Relaxed structures from a DFT study of these cases:
- the reaction NiCl2(CO)* + CO(g) → NiCl2(CO)2* at a top Ni atom (originally bonded to 5 O) on bare NiO(100)
- the reaction NiCl2(CO)2* + 2 H* (on O) → Ni vacancy holding 2 H + NiCl2(CO)2(g) at a top Ni atom (originally bonded to 5 O) on bare NiO(100)
- the reaction Ni* + 2 HCl(g) + 2 CO(g) → Ni vacancy holding 2 H + NiCl2(CO)2(g) at a top Ni atom (originally bonded to 5 O) on bare NiO(100)
- the etch reaction NiO(s) + 2 HCl(g) + 2 CO(g) → NiCl2(CO)2(g) + H2O(g) of bulk NiO (Fm-3m)
- a top Ni atom (originally bonded to 5 O) carrying 2 Cl and 1 CO (the surface has 2 H on its O atoms) on bare NiO(100)
- a top Ni atom (originally bonded to 5 O) carrying 2 Cl and 2 CO (the surface has 2 H on its O atoms) on bare NiO(100)

They can include metastable forms and reference structures, such as a clean host or a free molecule. Learned potentials proposed many of the starting structures, and made any amorphous part.

A slab (C2Cl2H2Ni80O82), relaxed in r2SCAN+rVV10 with the first 64 atoms held:
168
Lattice="11.7531 0 0 2.9383 11.7208 0 0 0 27.5" pbc="T T F"
O 0 0.001 6
O 2.938 0.001 6
O 5.876 0.001 6
O 8.815 0.001 6
Ni 1.469 1.471 6.013
Ni 4.407 1.471 6.012
Ni 7.346 1.471 6.012
Ni 10.284 1.471 6.012
O 2.938 2.932 6
O 5.876 2.932 6
O 8.815 2.932 6
O 11.753 2.932 6
Ni 1.469 4.401 6.013
Ni 4.407 4.401 6.013
Ni 7.346 4.401 6.013
Ni 10.284 4.401 6.013
O 2.938 5.862 6
O 5.876 5.862 6
O 8.815 5.862 6
O 11.753 5.862 6
Ni 4.407 7.331 6.013
Ni 7.346 7.331 6.013
Ni 10.284 7.331 6.013
Ni 13.222 7.331 6.013
O 2.938 8.792 6
O 5.877 8.792 6
O 8.815 8.792 6
O 11.753 8.792 6
Ni 4.407 10.261 6.013
Ni 7.346 10.261 6.013
Ni 10.284 10.261 6.013
Ni 13.222 10.261 6.013
Ni 2.938 2.915 8.049
Ni 5.877 2.915 8.049
Ni 8.815 2.915 8.049
Ni 11.753 2.915 8.049
Ni 2.938 5.845 8.049
Ni 5.877 5.845 8.049
Ni 8.815 5.845 8.049
Ni 11.753 5.845 8.049
Ni 2.938 8.775 8.049
Ni 5.877 8.775 8.049
Ni 8.815 8.775 8.049
Ni 11.753 8.775 8.049
Ni 2.938 11.705 8.049
Ni 5.876 11.705 8.049
Ni 8.815 11.705 8.049
Ni 11.753 11.705 8.049
O 1.469 1.448 8.062
O 4.407 1.448 8.061
O 7.346 1.448 8.061
O 10.284 1.448 8.062
O 1.469 4.378 8.062
O 4.407 4.378 8.062
O 7.346 4.378 8.062
O 10.284 4.378 8.062
O 4.407 7.308 8.062
O 7.346 7.308 8.062
O 10.284 7.308 8.062
O 13.222 7.308 8.062
O 4.407 10.238 8.062
O 7.346 10.238 8.062
O 10.284 10.238 8.062
O 13.222 10.238 8.062
Ni 1.468 1.442 10.123
Ni 4.408 1.448 10.121
Ni 7.348 1.445 10.121
Ni 10.285 1.44 10.124
O 2.94 2.908 10.13
O 5.874 2.914 10.129
O 8.811 2.909 10.127
O 11.752 2.906 10.122
Ni 1.474 4.379 10.149
Ni 7.341 4.38 10.138
Ni 10.281 4.375 10.123
O 5.882 5.826 10.142
O 8.811 5.841 10.131
O 11.752 5.84 10.135
Ni 4.401 7.294 10.133
Ni 7.337 7.303 10.132
Ni 10.287 7.3 10.127
O 2.927 8.771 10.144
O 5.884 8.775 10.137
O 8.818 8.766 10.123
O 11.762 8.762 10.131
Ni 4.408 10.222 10.133
Ni 7.344 10.229 10.116
Ni 10.291 10.23 10.119
Ni 13.23 10.225 10.139
O 2.94 11.692 10.129
O 5.875 11.697 10.12
O 8.818 11.699 10.115
O 11.758 11.694 10.123
Ni 4.399 4.383 10.152
O 2.929 5.827 10.154
Ni 13.231 7.291 10.152
O 4.409 7.292 12.125
O 1.474 1.412 12.187
O 4.416 1.435 12.18
O 7.359 1.429 12.186
O 10.277 1.426 12.187
Ni 2.927 2.903 12.204
Ni 5.877 2.911 12.197
Ni 8.808 2.903 12.197
Ni 11.748 2.898 12.184
O 1.463 4.357 12.23
O 7.327 4.392 12.226
O 10.262 4.365 12.183
Ni 8.802 5.837 12.209
Ni 11.755 5.813 12.208
Ni 5.827 5.869 12.235
O 7.343 7.31 12.205
O 10.274 7.309 12.196
Ni 2.976 8.704 12.232
Ni 8.82 8.775 12.184
Ni 11.766 8.755 12.204
O 4.415 10.221 12.205
O 7.361 10.243 12.157
O 10.289 10.237 12.177
O 13.248 10.207 12.233
Ni 2.941 11.677 12.208
Ni 5.892 11.691 12.181
Ni 8.827 11.701 12.179
Ni 11.764 11.683 12.195
O 4.395 4.376 12.266
Ni 2.952 5.842 12.33
O 13.234 7.278 12.265
Ni 5.859 8.74 12.255
Ni 1.442 1.425 14.222
Ni 4.424 1.431 14.233
Ni 7.354 1.423 14.228
Ni 10.28 1.413 14.236
O 2.904 2.788 14.222
O 5.914 2.842 14.207
O 11.701 2.856 14.19
Ni 10.255 4.343 14.227
O 11.67 5.787 14.224
Ni 10.297 7.268 14.233
Ni 7.405 7.372 14.24
O 11.708 8.771 14.216
O 8.768 8.88 14.229
Ni 10.304 10.224 14.226
Ni 4.497 10.269 14.239
Ni 7.405 10.267 14.218
O 6.006 11.622 14.232
O 8.788 11.636 14.233
O 8.815 2.88 14.25
Ni 4.346 4.239 14.339
Ni 7.385 4.304 14.278
O 6.078 5.855 14.306
O 8.834 5.851 14.258
Ni 13.119 7.218 14.339
O 2.979 8.951 14.308
O 6.093 8.962 14.25
Ni 13.183 10.257 14.286
O 2.965 11.7 14.262
O 11.745 11.688 14.257
Ni 1.392 4.277 14.399
O 2.802 5.672 14.428
H 5.477 6.066 15.037
H 3.183 8.351 15.043
C 1.154 4.056 16.374
Ni 2.488 5.355 16.511
Cl 4.68 4.432 16.619
Cl 13.328 7.548 16.62
O 12.231 3.413 17.058
C 2.5 5.359 18.313
O 2.548 5.398 19.446

A slab (C2Cl2H2Ni80O82), relaxed in r2SCAN+rVV10 with the first 64 atoms held:
168
Lattice="11.7531 0 0 2.9383 11.7208 0 0 0 27.5" pbc="T T F"
O 0 0.001 6
O 2.938 0.001 6
O 5.876 0.001 6
O 8.815 0.001 6
Ni 1.469 1.471 6.013
Ni 4.407 1.471 6.012
Ni 7.346 1.471 6.012
Ni 10.284 1.471 6.012
O 2.938 2.932 6
O 5.876 2.932 6
O 8.815 2.932 6
O 11.753 2.932 6
Ni 1.469 4.401 6.013
Ni 4.407 4.401 6.013
Ni 7.346 4.401 6.013
Ni 10.284 4.401 6.013
O 2.938 5.862 6
O 5.876 5.862 6
O 8.815 5.862 6
O 11.753 5.862 6
Ni 4.407 7.331 6.013
Ni 7.346 7.331 6.013
Ni 10.284 7.331 6.013
Ni 13.222 7.331 6.013
O 2.938 8.792 6
O 5.877 8.792 6
O 8.815 8.792 6
O 11.753 8.792 6
Ni 4.407 10.261 6.013
Ni 7.346 10.261 6.013
Ni 10.284 10.261 6.013
Ni 13.222 10.261 6.013
Ni 2.938 2.915 8.049
Ni 5.877 2.915 8.049
Ni 8.815 2.915 8.049
Ni 11.753 2.915 8.049
Ni 2.938 5.845 8.049
Ni 5.877 5.845 8.049
Ni 8.815 5.845 8.049
Ni 11.753 5.845 8.049
Ni 2.938 8.775 8.049
Ni 5.877 8.775 8.049
Ni 8.815 8.775 8.049
Ni 11.753 8.775 8.049
Ni 2.938 11.705 8.049
Ni 5.876 11.705 8.049
Ni 8.815 11.705 8.049
Ni 11.753 11.705 8.049
O 1.469 1.448 8.062
O 4.407 1.448 8.061
O 7.346 1.448 8.061
O 10.284 1.448 8.062
O 1.469 4.378 8.062
O 4.407 4.378 8.062
O 7.346 4.378 8.062
O 10.284 4.378 8.062
O 4.407 7.308 8.062
O 7.346 7.308 8.062
O 10.284 7.308 8.062
O 13.222 7.308 8.062
O 4.407 10.238 8.062
O 7.346 10.238 8.062
O 10.284 10.238 8.062
O 13.222 10.238 8.062
Ni 1.466 1.439 10.128
Ni 4.408 1.445 10.124
Ni 7.347 1.444 10.126
Ni 10.285 1.439 10.128
O 2.94 2.903 10.127
O 5.88 2.909 10.132
O 8.812 2.909 10.133
O 11.75 2.903 10.127
Ni 1.47 4.374 10.133
Ni 4.401 4.377 10.133
Ni 7.343 4.376 10.136
Ni 10.282 4.373 10.128
O 2.928 5.827 10.135
O 5.886 5.826 10.128
O 8.811 5.839 10.132
O 11.747 5.839 10.131
Ni 4.405 7.301 10.118
Ni 7.341 7.306 10.13
Ni 10.286 7.301 10.129
Ni 13.227 7.296 10.148
O 2.929 8.775 10.139
O 5.89 8.779 10.137
O 8.82 8.767 10.126
O 11.759 8.763 10.134
Ni 4.408 10.225 10.146
Ni 7.344 10.232 10.12
Ni 10.291 10.23 10.123
Ni 13.227 10.226 10.141
O 2.938 11.693 10.135
O 5.873 11.698 10.128
O 8.817 11.701 10.121
O 11.754 11.697 10.131
O 4.422 7.3 12.101
O 1.47 1.423 12.203
O 4.416 1.442 12.189
O 7.348 1.44 12.205
O 10.275 1.435 12.196
Ni 2.926 2.894 12.199
Ni 5.875 2.909 12.21
Ni 8.807 2.902 12.206
Ni 11.744 2.893 12.202
O 1.452 4.343 12.186
O 4.409 4.363 12.207
O 7.323 4.389 12.233
O 10.264 4.361 12.195
Ni 8.804 5.834 12.212
Ni 11.753 5.822 12.205
Ni 5.835 5.871 12.201
O 7.348 7.304 12.199
O 10.272 7.301 12.204
O 13.222 7.282 12.247
Ni 2.979 8.707 12.221
Ni 11.769 8.75 12.216
Ni 8.82 8.773 12.191
O 4.414 10.219 12.243
O 7.365 10.241 12.165
O 10.288 10.237 12.184
O 13.239 10.206 12.238
Ni 2.941 11.669 12.217
Ni 5.882 11.682 12.197
Ni 8.824 11.699 12.188
Ni 11.762 11.684 12.204
Ni 2.956 5.857 12.266
Ni 5.855 8.747 12.259
Ni 1.443 1.413 14.244
Ni 4.413 1.421 14.237
Ni 7.342 1.424 14.244
Ni 10.284 1.417 14.244
Ni 1.432 4.312 14.249
Ni 4.317 4.285 14.231
Ni 10.267 4.344 14.243
O 11.693 5.771 14.23
Ni 10.307 7.266 14.242
Ni 7.389 7.35 14.231
O 11.712 8.765 14.232
O 6.089 8.912 14.225
O 8.774 8.856 14.234
Ni 10.301 10.215 14.233
Ni 7.389 10.254 14.227
O 5.993 11.642 14.22
O 8.795 11.644 14.243
O 14.68 11.698 14.242
O 2.907 2.819 14.252
O 5.874 2.894 14.269
O 8.808 2.885 14.265
O 11.729 2.876 14.252
Ni 7.378 4.305 14.276
O 2.848 5.654 14.262
O 5.934 5.835 14.265
O 8.802 5.841 14.268
O 2.893 8.811 14.262
Ni 13.175 10.25 14.295
O 11.738 11.693 14.261
Ni 13.179 7.192 14.376
Ni 4.465 10.262 14.369
H 5.251 6.33 14.74
H 3.374 8.267 14.905
Cl 13.056 7.39 16.727
Cl 4.349 10.222 16.721
O 5.037 6.064 17.125
C 4.366 6.989 17.132
Ni 3.244 8.357 17.436
C 2.731 8.888 19.103
O 2.466 9.135 20.179

A slab (C2Cl2H2Ni80O82), relaxed in r2SCAN+rVV10 with the first 64 atoms held:
168
Lattice="11.7531 0 0 2.9383 11.7208 0 0 0 27.5" pbc="T T F"
O 0 0.001 6
O 2.938 0.001 6
O 5.876 0.001 6
O 8.815 0.001 6
Ni 1.469 1.471 6.013
Ni 4.407 1.471 6.012
Ni 7.346 1.471 6.012
Ni 10.284 1.471 6.012
O 2.938 2.932 6
O 5.876 2.932 6
O 8.815 2.932 6
O 11.753 2.932 6
Ni 1.469 4.401 6.013
Ni 4.407 4.401 6.013
Ni 7.346 4.401 6.013
Ni 10.284 4.401 6.013
O 2.938 5.862 6
O 5.876 5.862 6
O 8.815 5.862 6
O 11.753 5.862 6
Ni 4.407 7.331 6.013
Ni 7.346 7.331 6.013
Ni 10.284 7.331 6.013
Ni 13.222 7.331 6.013
O 2.938 8.792 6
O 5.877 8.792 6
O 8.815 8.792 6
O 11.753 8.792 6
Ni 4.407 10.261 6.013
Ni 7.346 10.261 6.013
Ni 10.284 10.261 6.013
Ni 13.222 10.261 6.013
Ni 2.938 2.915 8.049
Ni 5.877 2.915 8.049
Ni 8.815 2.915 8.049
Ni 11.753 2.915 8.049
Ni 2.938 5.845 8.049
Ni 5.877 5.845 8.049
Ni 8.815 5.845 8.049
Ni 11.753 5.845 8.049
Ni 2.938 8.775 8.049
Ni 5.877 8.775 8.049
Ni 8.815 8.775 8.049
Ni 11.753 8.775 8.049
Ni 2.938 11.705 8.049
Ni 5.876 11.705 8.049
Ni 8.815 11.705 8.049
Ni 11.753 11.705 8.049
O 1.469 1.448 8.062
O 4.407 1.448 8.061
O 7.346 1.448 8.061
O 10.284 1.448 8.062
O 1.469 4.378 8.062
O 4.407 4.378 8.062
O 7.346 4.378 8.062
O 10.284 4.378 8.062
O 4.407 7.308 8.062
O 7.346 7.308 8.062
O 10.284 7.308 8.062
O 13.222 7.308 8.062
O 4.407 10.238 8.062
O 7.346 10.238 8.062
O 10.284 10.238 8.062
O 13.222 10.238 8.062
Ni 1.472 1.443 10.133
Ni 4.405 1.445 10.129
Ni 7.343 1.44 10.125
Ni 10.287 1.437 10.125
O 2.942 2.906 10.132
O 5.875 2.906 10.129
O 8.814 2.902 10.119
O 11.751 2.9 10.124
Ni 1.472 4.375 10.133
Ni 4.403 4.382 10.14
Ni 7.343 4.372 10.118
Ni 10.287 4.37 10.12
O 2.929 5.83 10.131
O 5.888 5.827 10.127
O 8.814 5.839 10.124
O 11.75 5.84 10.127
Ni 4.407 7.295 10.12
Ni 7.34 7.303 10.131
Ni 10.284 7.304 10.128
Ni 13.226 7.298 10.144
O 2.931 8.778 10.135
O 5.885 8.781 10.141
O 8.812 8.769 10.133
O 11.754 8.767 10.133
Ni 4.409 10.231 10.144
Ni 7.342 10.23 10.141
Ni 10.283 10.229 10.128
Ni 13.226 10.228 10.138
O 2.941 11.694 10.137
O 5.878 11.697 10.137
O 8.811 11.696 10.131
O 11.754 11.695 10.13
O 4.422 7.293 12.102
O 1.473 1.437 12.205
O 4.422 1.448 12.204
O 7.345 1.434 12.191
O 10.276 1.435 12.198
Ni 2.943 2.919 12.216
Ni 5.877 2.916 12.207
Ni 8.815 2.891 12.187
Ni 11.754 2.896 12.2
O 1.455 4.353 12.187
O 4.415 4.369 12.215
O 7.357 4.356 12.159
O 10.275 4.353 12.179
Ni 8.812 5.816 12.187
Ni 11.752 5.825 12.2
Ni 5.853 5.852 12.236
O 7.339 7.304 12.205
O 10.266 7.289 12.199
O 13.212 7.295 12.237
Ni 2.972 8.711 12.208
Ni 5.835 8.723 12.224
Ni 8.809 8.76 12.214
Ni 11.762 8.756 12.208
O 7.331 10.209 12.238
O 10.278 10.236 12.196
O 13.239 10.219 12.228
Ni 2.941 11.685 12.215
Ni 5.884 11.694 12.217
Ni 8.812 11.693 12.202
Ni 11.754 11.685 12.201
Ni 2.953 5.867 12.261
O 4.422 10.225 12.253
Ni 7.345 1.422 14.239
Ni 10.288 1.422 14.236
Ni 4.405 1.454 14.24
O 8.753 2.937 14.241
O 5.975 2.973 14.243
Ni 1.45 4.337 14.247
Ni 7.372 4.311 14.223
Ni 10.289 4.329 14.231
O 6.083 5.641 14.234
O 2.818 5.726 14.248
O 8.751 5.691 14.231
O 11.663 5.798 14.225
Ni 7.396 7.203 14.231
Ni 10.303 7.297 14.241
O 11.728 8.782 14.221
O 2.941 8.858 14.228
Ni 10.285 10.212 14.239
O 2.969 0.005 14.254
Ni 1.479 1.451 14.252
O 2.975 2.887 14.26
O 11.731 2.874 14.256
Ni 4.388 4.465 14.279
O 8.849 8.724 14.267
Ni 4.406 10.35 14.343
Ni 7.424 10.279 14.286
Ni 13.162 10.254 14.28
O 8.825 11.716 14.262
O 11.751 11.703 14.259
O 14.66 11.716 14.251
Ni 13.148 7.206 14.364
O 6.084 8.775 14.37
H 3.37 8.164 14.757
H 5.632 8.61 15.213
Cl 13.034 7.428 16.714
Cl 4.497 9.988 16.709
O 4.551 5.473 16.778
C 4.191 6.556 16.835
Ni 3.36 8.081 17.337
C 3.039 8.458 19.09
O 2.864 8.588 20.204

A slab (C2Cl2H2Ni80O82), relaxed in r2SCAN+rVV10 with the first 64 atoms held:
168
Lattice="11.7531 0 0 2.9383 11.7208 0 0 0 27.5" pbc="T T F"
O 0 0.001 6
O 2.938 0.001 6
O 5.876 0.001 6
O 8.815 0.001 6
Ni 1.469 1.471 6.013
Ni 4.407 1.471 6.012
Ni 7.346 1.471 6.012
Ni 10.284 1.471 6.012
O 2.938 2.932 6
O 5.876 2.932 6
O 8.815 2.932 6
O 11.753 2.932 6
Ni 1.469 4.401 6.013
Ni 4.407 4.401 6.013
Ni 7.346 4.401 6.013
Ni 10.284 4.401 6.013
O 2.938 5.862 6
O 5.876 5.862 6
O 8.815 5.862 6
O 11.753 5.862 6
Ni 4.407 7.331 6.013
Ni 7.346 7.331 6.013
Ni 10.284 7.331 6.013
Ni 13.222 7.331 6.013
O 2.938 8.792 6
O 5.877 8.792 6
O 8.815 8.792 6
O 11.753 8.792 6
Ni 4.407 10.261 6.013
Ni 7.346 10.261 6.013
Ni 10.284 10.261 6.013
Ni 13.222 10.261 6.013
Ni 2.938 2.915 8.049
Ni 5.877 2.915 8.049
Ni 8.815 2.915 8.049
Ni 11.753 2.915 8.049
Ni 2.938 5.845 8.049
Ni 5.877 5.845 8.049
Ni 8.815 5.845 8.049
Ni 11.753 5.845 8.049
Ni 2.938 8.775 8.049
Ni 5.877 8.775 8.049
Ni 8.815 8.775 8.049
Ni 11.753 8.775 8.049
Ni 2.938 11.705 8.049
Ni 5.876 11.705 8.049
Ni 8.815 11.705 8.049
Ni 11.753 11.705 8.049
O 1.469 1.448 8.062
O 4.407 1.448 8.061
O 7.346 1.448 8.061
O 10.284 1.448 8.062
O 1.469 4.378 8.062
O 4.407 4.378 8.062
O 7.346 4.378 8.062
O 10.284 4.378 8.062
O 4.407 7.308 8.062
O 7.346 7.308 8.062
O 10.284 7.308 8.062
O 13.222 7.308 8.062
O 4.407 10.238 8.062
O 7.346 10.238 8.062
O 10.284 10.238 8.062
O 13.222 10.238 8.062
Ni 1.472 1.44 10.128
Ni 4.403 1.44 10.123
Ni 7.344 1.437 10.117
Ni 10.289 1.438 10.12
O 2.941 2.909 10.13
O 5.874 2.906 10.121
O 8.815 2.906 10.114
O 11.76 2.91 10.127
Ni 1.477 4.378 10.138
Ni 4.407 4.381 10.132
Ni 7.344 4.374 10.115
Ni 10.291 4.373 10.118
O 2.927 5.832 10.142
O 5.886 5.827 10.132
O 8.816 5.838 10.12
O 11.761 5.843 10.13
Ni 4.402 7.306 10.131
Ni 7.338 7.301 10.131
Ni 10.286 7.304 10.128
O 5.881 8.777 10.142
O 8.81 8.764 10.13
O 11.752 8.765 10.135
Ni 7.339 10.225 10.138
Ni 10.282 10.228 10.123
Ni 13.229 10.225 10.15
O 2.942 11.697 10.134
O 5.874 11.692 10.133
O 8.808 11.693 10.126
O 11.753 11.696 10.121
Ni 13.231 7.311 10.151
O 2.93 8.774 10.159
Ni 4.399 10.223 10.151
O 4.407 7.292 12.121
O 1.476 1.445 12.194
O 4.424 1.444 12.192
O 7.339 1.436 12.175
O 10.284 1.451 12.184
Ni 2.947 2.906 12.209
Ni 5.889 2.9 12.184
Ni 8.822 2.89 12.177
Ni 11.767 2.904 12.197
O 1.501 4.383 12.227
O 4.417 4.368 12.202
O 7.359 4.353 12.155
O 10.288 4.355 12.173
Ni 8.818 5.812 12.181
Ni 11.766 5.832 12.2
Ni 2.977 5.881 12.235
Ni 5.856 5.851 12.244
O 7.342 7.285 12.2
O 10.268 7.284 12.196
Ni 5.828 8.716 12.23
Ni 8.802 8.751 12.211
Ni 11.753 8.772 12.211
O 7.326 10.2 12.227
O 10.263 10.23 12.185
O 13.219 10.226 12.233
Ni 2.929 11.686 12.211
Ni 5.873 11.678 12.202
Ni 8.805 11.682 12.193
Ni 11.753 11.683 12.185
O 13.232 7.306 12.261
Ni 2.951 8.746 12.318
O 4.399 10.213 12.259
O 8.777 0.009 14.196
O 11.734 0.051 14.225
Ni 1.481 1.427 14.243
Ni 4.395 1.393 14.226
Ni 7.343 1.404 14.226
Ni 10.28 1.434 14.22
O 6.009 2.94 14.233
O 8.776 2.931 14.228
Ni 4.494 4.291 14.238
Ni 7.405 4.291 14.22
Ni 10.306 4.338 14.224
O 8.765 5.682 14.229
O 11.707 5.798 14.208
Ni 7.398 7.181 14.234
Ni 10.295 7.287 14.238
O 11.668 8.777 14.223
Ni 10.258 10.214 14.227
O 5.901 11.701 14.211
O 2.982 2.861 14.259
O 11.746 2.892 14.251
Ni 1.433 4.307 14.279
O 2.98 5.613 14.306
O 6.096 5.594 14.252
Ni 13.117 7.356 14.342
O 6.074 8.701 14.301
O 8.829 8.714 14.26
Ni 7.383 10.246 14.284
Ni 4.346 10.319 14.342
O 8.803 11.692 14.251
O 2.801 8.892 14.439
Ni 13.145 10.3 14.405
H 3.176 6.212 15.044
H 5.471 8.493 15.033
C 13.016 10.607 16.374
Ni 2.495 9.201 16.506
Cl 13.298 7.006 16.619
Cl 4.693 10.128 16.624
O 12.486 11.37 17.064
C 2.494 9.166 18.303
O 2.525 9.114 19.436

A slab (C2Cl2H2Ni80O82, net moment 2 μB), relaxed in r2SCAN+rVV10 with the first 64 atoms held:
168
Lattice="11.7531 0 0 2.9383 11.7208 0 0 0 27.5" pbc="T T F"
O 0 0.001 6
O 2.938 0.001 6
O 5.876 0.001 6
O 8.815 0.001 6
Ni 1.469 1.471 6.013
Ni 4.407 1.471 6.012
Ni 7.346 1.471 6.012
Ni 10.284 1.471 6.012
O 2.938 2.932 6
O 5.876 2.932 6
O 8.815 2.932 6
O 11.753 2.932 6
Ni 1.469 4.401 6.013
Ni 4.407 4.401 6.013
Ni 7.346 4.401 6.013
Ni 10.284 4.401 6.013
O 2.938 5.862 6
O 5.876 5.862 6
O 8.815 5.862 6
O 11.753 5.862 6
Ni 4.407 7.331 6.013
Ni 7.346 7.331 6.013
Ni 10.284 7.331 6.013
Ni 13.222 7.331 6.013
O 2.938 8.792 6
O 5.877 8.792 6
O 8.815 8.792 6
O 11.753 8.792 6
Ni 4.407 10.261 6.013
Ni 7.346 10.261 6.013
Ni 10.284 10.261 6.013
Ni 13.222 10.261 6.013
Ni 2.938 2.915 8.049
Ni 5.877 2.915 8.049
Ni 8.815 2.915 8.049
Ni 11.753 2.915 8.049
Ni 2.938 5.845 8.049
Ni 5.877 5.845 8.049
Ni 8.815 5.845 8.049
Ni 11.753 5.845 8.049
Ni 2.938 8.775 8.049
Ni 5.877 8.775 8.049
Ni 8.815 8.775 8.049
Ni 11.753 8.775 8.049
Ni 2.938 11.705 8.049
Ni 5.876 11.705 8.049
Ni 8.815 11.705 8.049
Ni 11.753 11.705 8.049
O 1.469 1.448 8.062
O 4.407 1.448 8.061
O 7.346 1.448 8.061
O 10.284 1.448 8.062
O 1.469 4.378 8.062
O 4.407 4.378 8.062
O 7.346 4.378 8.062
O 10.284 4.378 8.062
O 4.407 7.308 8.062
O 7.346 7.308 8.062
O 10.284 7.308 8.062
O 13.222 7.308 8.062
O 4.407 10.238 8.062
O 7.346 10.238 8.062
O 10.284 10.238 8.062
O 13.222 10.238 8.062
Ni 1.472 1.441 10.131
Ni 4.405 1.439 10.13
Ni 7.343 1.442 10.122
Ni 10.287 1.443 10.122
O 2.94 2.906 10.132
O 5.873 2.902 10.128
O 8.817 2.906 10.123
O 11.758 2.91 10.129
Ni 1.472 4.373 10.134
Ni 4.412 4.375 10.129
Ni 7.345 4.375 10.13
Ni 10.287 4.374 10.127
O 2.929 5.826 10.122
O 5.884 5.832 10.134
O 8.818 5.839 10.131
O 11.759 5.84 10.131
Ni 4.406 7.306 10.115
Ni 7.342 7.299 10.132
Ni 10.283 7.304 10.141
Ni 13.227 7.309 10.14
O 2.931 8.773 10.145
O 5.885 8.778 10.136
O 8.807 8.766 10.134
O 11.748 8.765 10.132
Ni 4.401 10.226 10.139
Ni 7.341 10.228 10.141
Ni 10.28 10.227 10.128
Ni 13.228 10.226 10.133
O 2.946 11.7 10.129
O 5.875 11.693 10.137
O 8.811 11.692 10.133
O 11.75 11.699 10.123
O 4.404 7.306 12.101
O 1.472 1.437 12.206
O 4.408 1.43 12.203
O 7.347 1.428 12.189
O 10.291 1.447 12.183
Ni 2.947 2.904 12.212
Ni 5.885 2.897 12.2
Ni 8.819 2.898 12.197
Ni 11.762 2.904 12.202
O 1.498 4.373 12.224
O 4.418 4.365 12.198
O 7.353 4.362 12.184
O 10.294 4.359 12.192
Ni 8.83 5.827 12.203
Ni 11.763 5.843 12.203
Ni 2.974 5.863 12.183
Ni 5.858 5.855 12.247
O 7.334 7.301 12.209
O 10.279 7.293 12.226
O 13.24 7.298 12.234
Ni 5.835 8.719 12.215
Ni 8.81 8.754 12.219
Ni 11.761 8.76 12.204
O 4.402 10.217 12.221
O 7.309 10.208 12.239
O 10.267 10.224 12.197
O 13.217 10.236 12.185
Ni 5.87 11.682 12.221
Ni 8.809 11.681 12.206
Ni 11.748 11.685 12.171
Ni 14.678 11.686 12.204
Ni 2.949 8.735 12.303
Ni 1.468 1.428 14.25
Ni 4.404 1.416 14.248
Ni 7.348 1.418 14.242
Ni 10.276 1.424 14.23
O 5.893 2.859 14.249
O 8.825 2.881 14.248
Ni 4.49 4.321 14.232
Ni 7.393 4.317 14.245
Ni 10.3 4.348 14.242
O 3.03 5.846 14.222
O 8.85 5.779 14.238
O 11.789 5.797 14.2
Ni 7.419 7.192 14.225
O 8.77 8.76 14.244
O 11.764 8.79 14.177
O 11.738 11.695 14.152
O 14.662 11.704 14.241
O 2.957 2.911 14.265
O 11.75 2.883 14.257
Ni 1.439 4.298 14.269
O 6.011 5.709 14.264
O 5.847 8.828 14.321
O 2.776 8.903 14.26
Ni 10.277 10.205 14.255
Ni 4.324 10.258 14.254
Ni 7.387 10.258 14.288
O 5.859 11.679 14.277
O 8.82 11.68 14.258
Ni 10.287 7.304 14.396
Ni 13.188 7.304 14.35
Ni 13.147 10.277 14.37
H 3.688 6.503 14.497
H 5.403 8.157 14.859
C 13.075 6.518 16.302
O 1.49 5.406 16.586
Cl 10.495 7.639 16.739
Cl 12.599 10.465 16.72
Ni 12.722 8.203 16.795
C 2.457 8.365 17.745
O 3.443 8.525 18.289
